First-principles data

| Formula | System | Method | Remark | Result |
|---|---|---|---|---|
| the gas-phase dissociative ionization e⁻ + GeH2I2 → GeHI2⁺ + H + 2 e⁻ | - | ωB97M-V//ωB97X-D3(BJ) | not checked against measurements | 0 K thermochemical threshold energy 10.83 eV |
| 0.5 ML O(3-fold hollow)/Mo(110)-(2×1) | O atom (bonded to H and C; donating an H bond to O) of intact adsorbed acetylacetone (enol), adsorbate coverage of 0.89 per nm² | r2SCAN ΔSCF on r2SCAN+rVV10 geometries | its lab check passed, but had no case like this; at best metastable, as a reacted form is lower | O 1s XPS peak position on a Fermi-referenced binding-energy scale calibrated with one measured line 532.82 eV |
| one Ti atom on free-standing pristine monolayer 1T-ZrS2 | - | RPBE on r2SCAN+rVV10 geometries | the same calculation in r2SCAN+rVV10 missed its lab check; may not be converged | binding strength at the deepest site, measured from the isolated atom (positive if bound) 4.59 eV; ETS − E_free atom for penetration through the sheet -2.11 eV |
| gas-phase reaction WF4 + H2 → WHF3 + HF | - | ωB97M-V//PBE0-D3(BJ) | not checked against measurements | reaction enthalpy ΔHr at T = 298 K 108.1 kJ mol⁻¹; Gibbs free energy of reaction at 298 K and 1 bar 93 kJ mol⁻¹; Gibbs free energy of reaction at 500 K and 1 bar 83 kJ mol⁻¹; Gibbs free energy of reaction at 700 K and 1 bar 73 kJ mol⁻¹ |
| amorphous InGaZnO4 of low density (5.24 g/cm³) | O atom (bonded to 1 In and 2 Ga; 3.53 Å from the defect) at an O vacancy holding one H (charge -1; as H on metal; the missing O was bonded to 2 In and 1 Ga; nearest metals In at 1.6 Å, In at 2.0 Å, In at 2.9 Å, In at 3.5 Å and Ga at 3.5 Å) | LAK on r2SCAN geometries | such values missed their lab check; a learned potential made the glass; metals trap two of the electrons, and in HSE06 such forms are almost never as stable as charge +1; the sign means little, as η is near 1 | ¹⁷O quadrupolar coupling constant C_Q 4.41 MHz |
| silicon-I | C-Au pair (C_i–Au_Si), charge -2, spin 1/2, about Cs symmetry, nucleus: Si with 1 C at 1.86 Å, 3 Si at 2.30 to 2.49 Å and 1 Au at 2.42 Å, 1.86 Å from the atom with the most spin | DD-PBE0 on HSE06 geometries | another electronic state than HSE06's; the isotropic part lacks core polarization | ²⁹Si Fermi contact term 21.7 MHz; anisotropic part b of the silicon-29 hyperfine interaction (where A∥ = a + 2b) 0.18 MHz |
| a-SiO2 (4.1 OH/nm²) | tricarbonyl(trimethylenemethane)ruthenium adsorbed on a full inhibitor layer of HCOOH (bound by HCOOH + OH* → CHO2* + H2O; 4.1 per nm²), less one molecule per cell,, simulation cell cross-section 1.45 nm² | HSE06-D3(BJ)//r2SCAN+rVV10 | not checked against measurements; one patch of a glass that a learned potential made; the slab has a lower form | molecular adsorption energy (negative if bound) -0.59 eV |
| Σ5 (001) twist grain boundary in diamond-cubic Ge | - | DFT (PBEsol) | not checked against measurements | grain boundary energy 0.603 J m⁻² |
| the gas-phase dissociative ionization e⁻ + Hacac → acac + H⁺ + 2 e⁻ | parent molecule: acetylacetone (enol), acac: the neutral radical of the acetylacetonato ligand | PBE0-D3(BJ)//ωB97X-D3(BJ) | - | 0 K thermochemical threshold energy 17.63 eV |
| Ta(N(CH3)2) adsorbed at the (10-12) face of TaSi2 with Si termination | - | rev-vdW-DF2 | this method missed its lab check | reaction energy to form it from solid tantalum and gaseous CH4, NH3 and H2 0.88 eV |
| gas-phase oxidative addition MoCp(CO)(NO) + H2O → MoHCp(OH)(CO)(NO) | - | transition-state theory with Eckart tunneling on CCSD(T)//ωB97X-D3(BJ) (ωB97X-V for some structures) | the same calculation in ωB97M-V missed its lab check on rates; may be far slower at low pressure; its basis overbinds saddles with such heavy atoms, so the barrier is probably too low | log10 rate constant (cm3 molecule-1 s-1, 100 °C, high-P limit) -14.5; log10 rate constant (cm3 molecule-1 s-1, 200 °C, high-P limit) -14.3; log10 rate constant (cm3 molecule-1 s-1, 300 °C, high-P limit) -14.2; log10 rate constant (cm3 molecule-1 s-1, 400 °C, high-P limit) -14.1 |
| gas-phase reaction HfCp2Cl2 + SiH3OH → Hf(OSiH3)CpCl2 + CpH | second reactant: a molecular model of a lone silanol, in its smallest model; surface modeled: silica | ωB97M-V//ωB97X-D3(BJ) | - | κ_Eckart (highest TS, 100 °C) 2.8; κ_Eckart (highest TS, 200 °C) 1.8; κ_Eckart (highest TS, 300 °C) 1.5; κ_Eckart (highest TS, 400 °C) 1.3 |
| neutral F atom interacting with a neutral Mo atom in vacuum | lowest state identified, atoms colliding head-on, vs. initial relative kinetic energy | scalar-relativistic r2SCAN | not checked against measurements | internuclear separation at closest approach for E = 1 eV 1.433 Å; internuclear separation at closest approach for E = 3 eV 1.385 Å; internuclear separation at closest approach for E = 10 eV 1.265 Å; internuclear separation at closest approach for E = 30 eV 1.082 Å; internuclear separation at closest approach for E = 100 eV 0.852 Å; internuclear separation at closest approach for E = 300 eV 0.658 Å |
| (2×2)-O/Ru(0001) (0.25 ML, hcp hollow) | Ru atom (bonded to 10 C) of intact adsorbed (benzene)(1,3-cyclohexadiene)ruthenium, adsorbate coverage of 0.99 per nm² | RPBE ΔSCF on r2SCAN+rVV10 geometries | not checked against measurements; less sure for a transition metal in a compound | core-level Ru 3d5/2 binding-energy shift (relative to Ru bonded to 10 C in gaseous Ru(C6H6)(chd), after adding the adsorbate-free surface's work function) -0.29 eV |
| wurtzite-phase Al0.83Sc0.17N in which 2.08% vacancies on the cation sublattice are compensated by 2.08% vacancies on the nitrogen sublattice | no applied stress, one SQS realization with cell contents Al39Sc8N47, uniformly poled (one domain) | DFT (LDA) | - | e33 piezoelectric coefficient 2.28 C/m²; e31 piezoelectric coefficient -0.67 C/m²; e15 piezoelectric coefficient -0.30 C/m²; effective piezoelectric stress coefficient e31,f of a clamped film -1.85 C/m² |
| wurtzite gallium nitride | H-vacancy pair (H_i–V_N), charge +1, spin 1/2, about Cs symmetry, nucleus: Ga with 1 H at 1.79 Å and 3 N at 1.90 to 1.91 Å, 3.46 Å from the atom with the most spin | hybrid DFT (HSE06) | this charge is never the stable one; the isotropic part lacks core polarization | isotropic hf interaction constant a of ⁶⁹Ga 98.9 MHz; ⁶⁹Ga anisotropic hyperfine parameter b (A∥ = a + 2b) 9.25 MHz |